Computed values

Compound & Symmetry & Functional & Bulk modulus K [GPa] & measured \\
\hline
rhombohedral ScMo$_2$N$_3$ & R32 & r²SCAN & 315 & - \\
rhombohedral Sb$_7$Te & R3m & r2SCAN+rVV10 & 37 & - \\
monoclinic PtRhSbTe$_3$ & P2$_1$ & r2SCAN+rVV10 & 108 & - \\
monoclinic K$_{11}$La$_{13}$N$_2$S$_{23}$ & Pm & r²SCAN & 43 & - \\
KSbO3 & Pm-3m & r2SCAN+rVV10 & 169 & - \\
CaRh3Ga2 & P6/mmm & PBEsol & 144 & - \\
cubic Ti$_{17}$Ru$_{25}$Rh$_6$Ge$_{16}$ & I$\bar{4}$3m & r²SCAN & 237 & - \\
monoclinic Sm$_2$Sc$_2$SnSiO & C2/m & r²SCAN & 89 & - \\
rhombohedral PaTaC$_2$ & R$\bar{3}$m & r²SCAN & 251 & - \\
monoclinic LuTiO$_3$ & Cc & r²SCAN & 170 & - \\
cubic Th$_4$Ru$_3$ & I$\bar{4}$3d & r²SCAN & 97 & - \\
cubic CaCd$_3$S$_4$ & Pm$\bar{3}$m & r²SCAN & 76 & - \\
orthorhombic Tl$_3$LuInAlCl$_{18}$ & P2$_1$2$_1$2 & r2SCAN+rVV10 & 13 & - \\
Sc6Ni13Pt3Si7 & R3m & r²SCAN & 178 & - \\
hexagonal ScPdSn & P$\bar{6}$2c & r²SCAN & 114 & - \\
tetragonal LiVP & P4/nmm & r²SCAN & 67 & - \\
orthorhombic Li$_4$AgI$_5$ & Pna2$_1$ & r2SCAN+rVV10 & 19 & - \\
triclinic ordered Ga$_{0.5}$Al$_{1.5}$Te$_3$ & P$\bar{1}$ & r²SCAN & 12 & - \\
orthorhombic SrNb$_2$Se$_4$ & Pbcm & r2SCAN+rVV10 & 71 & - \\
triclinic Pb$_8$Cr$_7$OsO$_{32}$ & P1 & r²SCAN & 49 & - \\
orthorhombic LuGe & Cmcm & r²SCAN & 92 & - \\
alpha-B & R-3m & r²SCAN & 215 & B (phase not stated): bulk modulus 178 GPa \\
triclinic ordered Ta$_{0.5}$Nb$_{0.5}$S$_3$ & P$\bar{1}$ & r2SCAN+rVV10 & 48 & - \\
Hf4Ni15Sn & P4/mmm & r²SCAN & 196 & - \\